Relaxed structures from a DFT study of these cases:
- Zr in place of one Mo atom 0.1 Å below the Mo/Si-terminated tetragonal MoSi2(110) surface
- Zr in place of one Mo atom 2.3 Å below the Mo/Si-terminated tetragonal MoSi2(110) surface
- Zr in place of one Mo atom 4.6 Å below the Mo/Si-terminated tetragonal MoSi2(110) surface

They can include metastable forms, forms that only their symmetry keeps from distorting, and reference structures, such as a clean host or a free molecule. Many lattices were held, and may come from another functional. Learned potentials proposed many of the starting structures, and made any amorphous part.

A slab (17 Mo, 36 Si and 1 Zr atoms), relaxed in rev-vdW-DF2 with the first 18 atoms held:
54
Lattice="7.8727 0 0 -3.9298 6.8142 0 0 0 24.9" pbc="T T F"
Si -0.647 1.121 5.5
Mo 1.969 1.136 5.5
Si 4.585 1.15 5.5
Mo -1.965 3.407 5.5
Si 0.651 3.421 5.5
Si 3.292 3.393 5.5
Si -3.283 5.693 5.5
Si -0.642 5.664 5.5
Mo 1.974 5.678 5.5
Mo 0 0 7.773
Si 2.616 0.014 7.773
Si -1.318 2.286 7.773
Si 1.322 2.257 7.773
Mo 3.938 2.271 7.773
Si -2.612 4.529 7.773
Mo 0.004 4.543 7.773
Si 2.62 4.557 7.773
Si 1.327 6.8 7.773
Si -0.648 1.124 10.047
Mo 1.969 1.135 10.038
Si 4.586 1.147 10.048
Mo -1.965 3.407 10.038
Si 0.652 3.418 10.047
Si 3.29 3.395 10.048
Si -3.281 5.69 10.047
Si -0.645 5.666 10.047
Mo 1.973 5.678 10.039
Mo 0.011 0.006 12.311
Si 2.621 0.011 12.319
Si 1.322 2.262 12.319
Mo 3.938 2.271 12.307
Si 6.554 2.28 12.319
Mo -0.007 4.536 12.311
Si 2.627 4.544 12.317
Si 5.256 4.531 12.319
Si 1.319 6.812 12.317
Mo 1.973 5.678 14.517
Mo 1.982 1.143 14.591
Si 7.219 1.12 14.594
Si 4.576 1.166 14.642
Si 0.658 3.422 14.595
Si 3.301 3.376 14.642
Mo 5.894 3.399 14.591
Si -0.638 5.669 14.594
Si 4.585 5.687 14.594
Mo 0.03 4.557 16.735
Mo 3.916 6.798 16.735
Si 2.596 4.598 16.767
Si 1.351 6.756 16.768
Si 1.235 2.223 16.875
Si -1.231 2.318 16.874
Si -2.541 4.587 16.875
Si -1.387 6.768 16.875
Zr 3.938 2.27 17.185

A slab (17 Mo, 36 Si and 1 Zr atoms), relaxed in rev-vdW-DF2 with the first 18 atoms held:
54
Lattice="7.8727 0 0 -3.9298 6.8142 0 0 0 24.9" pbc="T T F"
Si -0.647 1.121 5.5
Mo 1.969 1.136 5.5
Si 4.585 1.15 5.5
Mo -1.965 3.407 5.5
Si 0.651 3.421 5.5
Si 3.292 3.393 5.5
Si -3.283 5.693 5.5
Si -0.642 5.664 5.5
Mo 1.974 5.678 5.5
Mo 0 0 7.773
Si 2.616 0.014 7.773
Si -1.318 2.286 7.773
Si 1.322 2.257 7.773
Mo 3.938 2.271 7.773
Si -2.612 4.529 7.773
Mo 0.004 4.543 7.773
Si 2.62 4.557 7.773
Si 1.327 6.8 7.773
Mo 1.974 1.138 10.043
Si 4.589 1.147 10.05
Mo -1.965 3.407 10.031
Si 0.652 3.416 10.05
Si 3.291 3.397 10.05
Si -0.646 5.667 10.05
Mo 1.969 5.675 10.043
Si -0.648 1.124 10.052
Si -3.281 5.69 10.052
Mo 0 0 12.301
Si 2.619 0.007 12.328
Si -1.31 2.27 12.301
Si 1.318 2.263 12.328
Mo 3.946 2.275 12.314
Si -2.62 4.543 12.3
Mo -0.004 4.538 12.314
Si 2.624 4.551 12.328
Si 1.324 6.806 12.328
Mo 1.977 1.14 14.574
Si 4.548 1.101 14.63
Si 7.242 1.092 14.621
Si 0.711 3.428 14.63
Si 3.231 3.385 14.63
Si -0.606 5.712 14.63
Mo 1.965 5.673 14.574
Si 4.572 5.721 14.621
Zr 5.907 3.407 14.71
Mo 0 0 16.805
Mo 3.94 2.272 16.795
Mo 0.003 4.542 16.796
Si 2.603 0.029 16.894
Si 1.329 2.238 16.894
Si 2.613 4.576 16.894
Si 1.339 6.784 16.894
Si -1.306 2.263 17.121
Si -2.625 4.55 17.12

A slab (17 Mo, 36 Si and 1 Zr atoms), relaxed in rev-vdW-DF2 with the first 18 atoms held:
54
Lattice="7.8727 0 0 -3.9298 6.8142 0 0 0 24.9" pbc="T T F"
Si -0.647 1.121 5.5
Mo 1.969 1.136 5.5
Si 4.585 1.15 5.5
Mo -1.965 3.407 5.5
Si 0.651 3.421 5.5
Si 3.292 3.393 5.5
Si -3.283 5.693 5.5
Si -0.642 5.664 5.5
Mo 1.974 5.678 5.5
Mo 0 0 7.773
Si 2.616 0.014 7.773
Si -1.318 2.286 7.773
Si 1.322 2.257 7.773
Mo 3.938 2.271 7.773
Si -2.612 4.529 7.773
Mo 0.004 4.543 7.773
Si 2.62 4.557 7.773
Si 1.327 6.8 7.773
Mo 1.964 1.133 10.042
Si 4.596 1.131 10.009
Mo -1.96 3.41 10.042
Si 3.281 3.412 10.009
Mo 1.974 5.679 10.031
Si -0.648 1.124 10.064
Si 0.652 3.419 10.064
Si -3.282 5.691 10.064
Si -0.644 5.666 10.064
Mo 0.005 0.003 12.345
Mo -0.001 4.54 12.345
Si -1.266 2.286 12.354
Si 1.27 2.257 12.354
Zr 3.938 2.271 12.358
Si -2.585 4.574 12.354
Si 2.607 4.58 12.353
Si -1.341 6.783 12.354
Si 1.34 6.777 12.353
Mo 1.967 1.135 14.63
Mo -1.963 3.409 14.63
Mo 1.974 5.679 14.638
Si 4.588 1.146 14.735
Si 7.226 1.119 14.657
Si 0.651 3.424 14.657
Si 3.289 3.398 14.734
Si -0.64 5.664 14.657
Si 4.587 5.694 14.657
Mo 0.008 0.005 16.817
Mo -0.003 4.539 16.817
Si 2.605 0.031 16.932
Si 1.331 2.241 16.932
Si -1.326 2.303 16.932
Mo 3.938 2.272 16.879
Si -2.601 4.513 16.932
Si 2.606 4.584 16.938
Si 1.342 6.774 16.938
